## Nd3Cu3Sb4 (space group I-43d)
r²SCAN results
bulk-to-shear modulus ratio: 1.49
compressional wave velocity: 4.33 km s⁻¹
shear sound velocity: 2.58 km s⁻¹
average sound velocity: 2.85 km s⁻¹
Debye temperature (ΘD): 298 K
glass limit of κ_lat: 0.65 W m⁻¹ K⁻¹

## Sc2FeAl4Ge2 (space group I4/mmm)
r²SCAN results
average volume per atom: 17.0 Å^3/atom

## NiPd2Cu (space group P4/mmm)
r²SCAN results
ε′(633 nm): -13
imaginary permittivity ε″ at 633 nm: 20

## Fr2Pd3S4 (space group Fmmm)
r2SCAN+rVV10 shifted to the HSE06 gap results
refractive index in the long-wavelength limit: 2.50
high-frequency dielectric constant: 6.27
real refractive index (589 nm): 2.79
zero-frequency electronic birefringence Δn(0): 0.061
birefringence (λ = 589 nm): 0.037
direct absorption onset at α = 1 μm⁻¹: 2.51 eV

## Mg4NiPtIn2 (space group P-6m2)
r²SCAN results
abs. cross section per particle volume (small sphere in water, 400–700 nm): 17 μm²/μm³
abs. cross section per particle volume (small sphere in water, 700–1350 nm): 5.8 μm²/μm³

## Ga2Te3 (space group Imm2)
r2SCAN+rVV10 results
valence-band separation Ev1 − Ev2: 0.84 eV

## KNiIrCl6 (space group P312)
r2SCAN+U+rVV10 results
effective mass of electrons: 17.00 mₑ

## Ca2MgSi2O7 (space group P-421m)
GW (G0W0@r2SCAN) results
theoretical smallest direct gap: 8.22 eV
QP renormalization factor Z_VBM: 0.80
Z_CBM: 0.86

## Sc3AlTe6 (space group Cmc21)
r2SCAN+rVV10 shifted to the HSE06 gap results
refractive index at 589 nm for light polarized along a: 3.96
refractive index along the b axis at 589 nm: 3.81
refractive index at 589 nm for light polarized along c: 4.01

## NaUF5·H2O (space group P21/c)
r2SCAN+U results
formation energy per atom: -2.97 eV per atom

## V5Ge3B (space group P63/mcm)
r²SCAN results
number of 2p electrons per boron atom in filled states: 2.5
occupied B 2p band center relative to the Fermi level: -3.81 eV

## FePd3 (space group P63/mmc)
r²SCAN results
minimum Fe–Pd interatomic distance: 2.70 Å